- wurtzite-type AlN with magnesium substituted on 16.7% and titanium on 16.7% of the cation sites, (0001)-oriented film at +3% biaxial strain, single Al32Mg8Ti8N48 special quasirandom structure: PBEsol (remark: not checked against measurements) vL along c at constant D 8.08 km s⁻¹
- wurtzite-type AlN with calcium substituted on 8.33% and silicon on 8.33% of the cation sites, (0001)-oriented film at +1% biaxial strain, single Al40Ca4Si4N48 special quasirandom structure: r2SCAN (remark: not checked against measurements) vL along c at constant D 10.30 km s⁻¹
- wurtzite-type ZnO with lithium substituted on 4.17% and scandium on 4.17% of the cation sites, zero pressure, one Zn44Li2Sc2O48 SQS: r²SCAN+rVV10 (remark: not checked against measurements) vL along c at constant D 6.34 km s⁻¹
- wurtzite AlN with B on 8.33% of the cation sites and Gd on 8.33% of the cation sites, stress-free, one quasi-random Al40B4Gd4N48 cell: HSE06 vL along c at constant D 9.48 km s⁻¹
- wurtzite-type GaN with zinc substituted on 33.3% and tantalum on 16.7% of the cation sites, zero pressure, one Ga24Zn16Ta8N48 SQS: r2SCAN (remark: not checked against measurements) vL along c at constant D 6.17 km s⁻¹
- wurtzite-structure AlN with 16.7% of its cation sites occupied by Lu, (0001)-oriented film at +1% biaxial strain, single Al40Lu8N48 special quasirandom structure: r2SCAN (remark: not checked against measurements) vL along c at constant D 8.08 km s⁻¹
- wurtzite Al0.75Sc0.25N with Lu on 12.5% of the cation sites, stress-free, one quasi-random Al30Sc12Lu6N48 cell: r2SCAN vL along c at constant D 7.56 km s⁻¹
- wz-AlN with Si and compensating vacancies on 6.25% and 2.08% of the cation lattice sites, respectively, (0001)-oriented film at +1% biaxial strain, single Al44Si3N48 special quasirandom structure: r2SCAN (remark: not checked against measurements) vL along c at constant D 10.85 km s⁻¹
- wurtzite-type GaN with magnesium substituted on 16.7% and hafnium on 16.7% of the cation sites, (0001)-oriented film at -2% biaxial strain, single Ga32Mg8Hf8N48 special quasirandom structure: PBEsol (remark: not checked against measurements) vL along c at constant D 6.70 km s⁻¹
- wurtzite-type AlN with strontium substituted on 8.33% and hafnium on 8.33% of the cation sites, zero pressure, one Al40Sr4Hf4N48 SQS: r2SCAN vL along c at constant D 8.61 km s⁻¹
- wurtzite-structure Ga0.75Sc0.25N with 4.17% of its cation sites occupied by La, zero pressure, one Ga34Sc12La2N48 SQS: LDA (remark: not checked against measurements) vL along c at constant D 6.98 km s⁻¹
- wurtzite-type AlN with calcium substituted on 16.7% and zirconium on 16.7% of the cation sites, (0001)-oriented film at -1% biaxial strain, single Al32Ca8Zr8N48 special quasirandom structure: r2SCAN (remark: not checked against measurements) vL along c at constant D 8.36 km s⁻¹
- wurtzite Al0.67Sc0.33N with Gd on 16.7% of the cation sites, stress-free, one quasi-random Al24Sc16Gd8N48 cell: LDA vL along c at constant D 7.00 km s⁻¹
- wurtzite AlN with Ca on 12.5% of the cation sites and compensating vacancies on 4.17% of the N sites, zero pressure, one Al42Ca6N46 SQS: PBEsol vL along c at constant D 9.49 km s⁻¹
- wurtzite-type AlN with strontium substituted on 4.17% and silicon on 4.17% of the cation sites, zero pressure, one Al44Sr2Si2N48 SQS: PBEsol vL along c at constant D 10.32 km s⁻¹
- wurtzite-structure AlN with 8.33% of its cation sites occupied by Ga, zero pressure, one Al44Ga4N48 SQS: r2SCAN vL along c at constant D 10.81 km s⁻¹
- wurtzite-type AlN with zinc substituted on 8.33% and silicon on 8.33% of the cation sites, (0001)-oriented film at -2% biaxial strain, single Al40Zn4Si4N48 special quasirandom structure: r2SCAN (remark: not checked against measurements) vL along c at constant D 11.09 km s⁻¹
- wurtzite AlN with Zn on 8.33% of the cation sites and Zr on 8.33% of the cation sites, (0001) film at 0% biaxial strain, one quasi-random Al40Zn4Zr4N48 cell: LDA (remark: not checked against measurements) vL along c at constant D 9.45 km s⁻¹
- wurtzite-structure GaN with 4.17% of its cation sites occupied by Sc, zero pressure, one Ga46Sc2N48 SQS: r2SCAN (remark: not checked against measurements) vL along c at constant D 8.00 km s⁻¹
- wurtzite-type Al0.75Sc0.25N with calcium substituted on 8.33% and zirconium on 8.33% of the cation sites, zero pressure, one Al28Sc12Zr4Ca4N48 SQS: LDA vL along c at constant D 7.99 km s⁻¹
- wurtzite-type AlN with strontium substituted on 12.5% and silicon on 12.5% of the cation sites, zero pressure, one Al36Sr6Si6N48 SQS: PBEsol vL along c at constant D 9.37 km s⁻¹
- wurtzite-structure AlN with 37.5% of its cation sites occupied by Sc, zero pressure, one Al30Sc18N48 SQS: HSE06 vL along c at constant D 8.57 km s⁻¹
- Zn,O-codoped wurtzite Al0.67Sc0.33N with 8.33% of the cation sites occupied by Zn and 8.33% of the anion sites by O, zero pressure, one Al28Sc16Zn4N44O4 SQS: HSE06 vL along c at constant D 8.20 km s⁻¹
- wurtzite-structure GaN with 8.33% of its cation sites occupied by Sc, (0001)-oriented film at -2% biaxial strain, single Ga44Sc4N48 special quasirandom structure: LDA (remark: not checked against measurements) vL along c at constant D 8.13 km s⁻¹
- wurtzite Al0.75Sc0.25N with Zn on 4.17% of the cation sites and Si on 4.17% of the cation sites, stress-free, one quasi-random Al32Sc12Si2Zn2N48 cell: r2SCAN vL along c at constant D 9.20 km s⁻¹
- wurtzite-structure GaN with 12.5% of its cation sites occupied by Sc, zero pressure, one Ga42Sc6N48 SQS: PBEsol (remark: not checked against measurements) vL along c at constant D 7.53 km s⁻¹
- wurtzite ZnO with Be on 25% of the cation sites, (0001) film at +2% biaxial strain, one quasi-random Zn36Be12O48 cell: PBEsol (remark: not checked against measurements) vL along c at constant D 6.66 km s⁻¹
- wurtzite-structure AlN with 8.33% of its cation sites occupied by La, (0001)-oriented film at -2% biaxial strain, single Al44La4N48 special quasirandom structure: PBEsol (remark: not checked against measurements) vL along c at constant D 9.76 km s⁻¹
- wurtzite-structure AlN with 16.7% of its cation sites occupied by Nd, zero pressure, one Al40Nd8N48 SQS: LDA vL along c at constant D 8.54 km s⁻¹
- wurtzite Al0.75Sc0.25N with Ge on 12.5% of the cation sites and compensating vacancies on 4.17% of the cation sites, stress-free, one quasi-random Al28Sc12Ge6N48 cell: PBEsol vL along c at constant D 8.33 km s⁻¹
- wurtzite AlN with Mg on 6.25% of the cation sites and Mo on 2.08% of the cation sites, stress-free, one quasi-random Al44Mg3MoN48 cell: HSE06 vL along c at constant D 10.47 km s⁻¹
- wurtzite-type GaN with zinc substituted on 16.7% and hafnium on 16.7% of the cation sites, (0001)-oriented film at +2% biaxial strain, single Ga32Zn8Hf8N48 special quasirandom structure: LDA (remark: not checked against measurements) vL along c at constant D 6.24 km s⁻¹